Calculated properties

crystal	symmetry	system	theory	remark	result
gallium nitride	-	Li-O pair (LiGa–ON), lowest-energy configuration for each charge state	r2SCAN meta-GGA	not checked against measurements	lowest principal value of the elastic dipole (positive if it expands the crystal) (charge -1, Fermi level at the valence band top) -0.8 eV; middle principal value of the elastic dipole (positive if it expands the crystal) (charge -1, Fermi level at the valence band top) -0.2 eV; highest principal value of the elastic dipole (positive if it expands the crystal) (charge -1, Fermi level at the valence band top) 1.1 eV
3C-silicon carbide	-	C-site B (BC), lowest-energy configuration for each charge state	r2SCAN meta-GGA	not checked against measurements	lowest principal value of the elastic dipole (positive if it expands the crystal) (charge 0) 1.7 eV; middle principal value of the elastic dipole (positive if it expands the crystal) (charge 0) 9.5 eV; highest principal value of the elastic dipole (positive if it expands the crystal) (charge 0) 9.5 eV
cubic diamond (carbon)	-	substitutional Cl atom (ClC), lowest-energy configuration for each charge state	HSE06 hybrid DFT	-	lowest principal value of the elastic dipole (positive if it expands the crystal) (charge -1, Fermi level at the valence band top) 21.1 eV; middle principal value of the elastic dipole (positive if it expands the crystal) (charge -1, Fermi level at the valence band top) 23.2 eV; highest principal value of the elastic dipole (positive if it expands the crystal) (charge -1, Fermi level at the valence band top) 62.5 eV
α-quartz SiO2	P3221	Cu on Si's site, in its lowest form at each charge	r2SCAN meta-GGA	the supercell may bias an open shell's anisotropy; not checked against measurements	lowest principal value of the elastic dipole (positive if it expands the crystal) (charge -1, Fermi level at the valence band top) 0.1 eV; middle principal value of the elastic dipole (positive if it expands the crystal) (charge -1, Fermi level at the valence band top) 1.1 eV; highest principal value of the elastic dipole (positive if it expands the crystal) (charge -1, Fermi level at the valence band top) 4.2 eV
monoclinic hafnium oxide	P2_1/c	H-H pair (H_i–H_i), lowest-energy configuration for each charge state	HSE06 hybrid DFT	the pair may not be bound; not checked against measurements	lowest principal value of the elastic dipole (positive if it expands the crystal) (charge +2, Fermi level at the valence band top) -2.7 eV; middle principal value of the elastic dipole (positive if it expands the crystal) (charge +2, Fermi level at the valence band top) 3.4 eV; highest principal value of the elastic dipole (positive if it expands the crystal) (charge +2, Fermi level at the valence band top) 11.7 eV
silicon	-	substitutional Cl atom (ClSi), lowest-energy configuration for each charge state	r2SCAN meta-GGA	-	lowest principal value of the elastic dipole (positive if it expands the crystal) (charge +2, Fermi level at the valence band top) 4.6 eV; middle principal value of the elastic dipole (positive if it expands the crystal) (charge +2, Fermi level at the valence band top) 7.6 eV; highest principal value of the elastic dipole (positive if it expands the crystal) (charge +2, Fermi level at the valence band top) 8.3 eV
wurtzite ZnO	P63mc	Cu on Zn's site next to a vacancy of O, in its lowest form at each charge	HSE06 hybrid DFT	not checked against measurements	lowest principal value of the elastic dipole (positive if it expands the crystal) (charge +2, Fermi level at the valence band top) 8.0 eV; middle principal value of the elastic dipole (positive if it expands the crystal) (charge +2, Fermi level at the valence band top) 13.6 eV; highest principal value of the elastic dipole (positive if it expands the crystal) (charge +2, Fermi level at the valence band top) 15.2 eV
monoclinic zirconia	-	Zr-site Tc (TcZr), lowest-energy configuration for each charge state	r2SCAN meta-GGA	the supercell may bias an open shell's anisotropy; not checked against measurements	lowest principal value of the elastic dipole (positive if it expands the crystal) (charge +1, Fermi level at the valence band top) -10.4 eV; middle principal value of the elastic dipole (positive if it expands the crystal) (charge +1, Fermi level at the valence band top) -7.9 eV; highest principal value of the elastic dipole (positive if it expands the crystal) (charge +1, Fermi level at the valence band top) -5.3 eV